r2SCAN gives Sr2MgZn2 (C2/c) a reflectance (450 nm) of 62 %, a reflectance (550 nm) of 76 %, a reflectance (633 nm) of 77 % and a reflectance (650 nm) of 77 %. r2SCAN gives BiP4O12 (C2/c, No. 15) an electrons per atom (filled shells, Bi 6s) of 1.7, a band centre from the valence band top (filled shells, Bi 6s) of -7.80 eV, an electrons per atom (filled shells, Bi 6p) of 1.1, a band centre from the valence band top (filled shells, Bi 6p) of -5.29 eV, an electrons per atom (filled shells, P 3p) of 1.1 and a band centre from the valence band top (filled shells, P 3p) of -5.91 eV. r2SCAN gives SnPt12Y3 (P4/mmm, No. 123) an energy of formation of -0.9 eV/atom. HSE06 gives La2SiO4Se (Pbcm, No. 57) a calculated band gap of 3.8 eV. r2SCAN+rVV10 predicts that AgTlTe (Pnma, No. 62) has a field gradient Vzz (Tl) of 3.11 ×10²¹ V/m², a field gradient's asymmetry (Tl) of 0.65, a field gradient Vzz (Ag) of 4.92 ×10²¹ V/m², a field gradient's asymmetry (Ag) of 0.22, a field gradient Vzz (Te) of -7.96 ×10²¹ V/m² and a field gradient's asymmetry (Te) of 0.08. r2SCAN gives Ta2Sr2O5N (P4/mmm, No. 123) a shear modulus of 112 GPa, a Young's modulus of 285 GPa, a Poisson ratio of 0.27, a density of 8.00 g/cm³, a hydrostatic bulk modulus of 206 GPa and a universal anisotropy index of 0.40. r2SCAN gives Cr2GdSi2 (I4/mmm, No. 139) an interband ε2 (0.5 eV) of 13, an interband ε2 (0.75 eV) of 24, an interband ε2 (1 eV) of 20, an interband ε2 (1.25 eV) of 16, an interband ε2 (1.5 eV) of 13 and an interband ε2 (2 eV) of 25. r2SCAN predicts that RhGeS (P2_1, No. 4) has a shear modulus of 87.0 GPa, a Young's modulus of 217 GPa, a Poisson ratio of 0.25, a density of 6.99 g/cm³, a hydrostatic bulk modulus of 142 GPa and a universal anisotropy index of 0.37. r2SCAN+rVV10 gives PuHg3Se2Cl6 (C2/m, No. 12) an electron density of states mass of 16 m_e, an effective density of conduction states at 300 K of 1.5e+21 per cm³, a distance to the next conduction band of its spin of 0.30 eV, a hole mass of 1.8 m_e, a hole density of states mass of 2.1 m_e and an effective density of valence states at 300 K of 7.6e+19 per cm³. HSE06 gives PaCu2K2Se4 (C2/m, No. 12) a calculated least direct gap of 1.64 eV. r2SCAN+rVV10 predicts that C12H24MgO2 (P-1, No. 2) has an elastic constant (C11) of 18.8 GPa, an elastic constant (C12) of 8.1 GPa, an elastic constant (C13) of 11.9 GPa, an elastic constant (C22) of 20.1 GPa, an elastic constant (C23) of 8.8 GPa and an elastic constant (C33) of 22.9 GPa. r2SCAN predicts that Au5MgCa4 (P4/mmm, No. 123) has a bulk modulus of 61 GPa.